First-principles data

Y2TaNbO8 in No. 5, P_O defect (site 4 of 4), 1 of 16 replaced by DFT-PBEsol → unit cell dimension a 6.992 Å, unit-cell edge length b 11.10 Å, unit-cell parameter c 5.098 Å, average nearest-neighbor distance at the doped site 2.387 Å, atomic volume change ΔΩ/Ω0 4.027 %
ThO2 in I4/mmm, Cl substituting for O, under -2% of biaxial strain in the (001) plane, 1 in 16 by DFT-PBEsol → unit cell dimension a 3.854 Å, unit-cell parameter c 5.764 Å, ⟨d⟩ from the doped site to its 4 NNs 2.559 Å, atomic volume change ΔΩ/Ω0 2.385 %
wurtzite InN in P63mc, P substituting for N, 1 in 18 by DFT-PBEsol → unit cell dimension a 3.569 Å, unit-cell parameter c 5.782 Å, ⟨d⟩ from the doped site to its 4 NNs 2.436 Å, atomic volume change ΔΩ/Ω0 2.861 %
PdSe2 in No. 205, As_Se defect, 1 of 16 replaced by DFT-r2SCAN → unit cell dimension a 6.226 Å, ⟨d⟩ from the doped site to its 4 NNs 2.512 Å, atomic volume change ΔΩ/Ω0 -0.584 %
4H-SiC in P63mc, In substituting for Si (site 1 of 2), under +1% of biaxial strain in the (0001) plane, 1 in 16 by DFT-PBEsol → unit cell dimension a 3.110 Å, unit-cell parameter c 10.24 Å, ⟨d⟩ from the doped site to its 4 NNs 2.118 Å, atomic volume change ΔΩ/Ω0 1.566 %
ZnSiN2 in No. 160 by DFT-PBE → unit cell dimension a 3.089 Å, unit-cell parameter c 15.67 Å
NbTi3C4 in No. 166, P_C defect (next to 3 Nb and 3 Ti), 25% P-doped by DFT-PBE → unit cell dimension a 3.172 Å, unit-cell parameter c 32.31 Å, ⟨d⟩ from the doped site to its 6 NNs 2.572 Å, atomic volume change ΔΩ/Ω0 12.10 %
MgSiP2 in No. 33 by DFT-PBEsol → unit cell dimension a 6.548 Å, unit-cell edge length b 8.052 Å, unit-cell parameter c 6.324 Å, ρ 2.278 g/cm3, average nearest-neighbor distance ⟨dNN⟩ 2.311 Å, minimum atomic pair distance r_min 2.234 Å [lab value: MgSiP2 (chalcopyrite, I-42d): density = 2.296 g/cm³ (X-ray)]